Within r²SCAN, CuSnSb2 [I-42d, tetragonal] is found to have a mean density of states in a window of roughly ±0.2 eV centred on EF of 0.502 states/eV per atom, a Hill-averaged shear modulus GH of 9.31 GPa, a Young's modulus E in the Hill approximation of 26.40 GPa, an elastic stiffness c11 of 59.65 GPa, an elastic stiffness c12 of 52.86 GPa and an elastic stiffness c13 of 48.49 GPa.
Au4Ag2Cd3 [C2/m, monoclinic] (-2.4% biaxial strain parallel to (010), zero out-of-plane strain) was studied in PBEsol+D3(BJ), where its mean density of states in a window of roughly ±0.2 eV centred on EF equals 0.298 states/eV per atom.
AuCu2GaS4 [I-42m, tetragonal] was studied in MS-PBEl, where its average volume per atom equals 19.3 A^3/atom.
BaNiCl6 [R-3m, rhombohedral] (pressure: 1 GPa) was studied in PET-OMAD-S (machine-learned potential), where its average volume per atom equals 22.5 A^3/atom.
Within DD-PBE0, TeSbCl [P3m1, trigonal] is found to have a computed lowest direct band-gap energy E_dir of 1.481 eV.
Within GFN1-xTB (tight binding), Pb3SnSe3Te [Amm2, orthorhombic] (ε_biax = -3% in the (001) plane) is found to have a ΔE vs. the undeformed cell of 24.56 meV/atom and an average in-plane stress (tensile positive) of -4.859 GPa.
Fe4O5 [Cmcm, orthorhombic] was studied in r²SCAN (remark: not the ground state; doubtful), where its formation energy from the elements equals -1.46 eV per atom.
WMoAs2Br2 [P3m1, trigonal] was studied in evGW0@PBEsol, where its computed lowest direct band-gap energy E_dir equals 1.298 eV.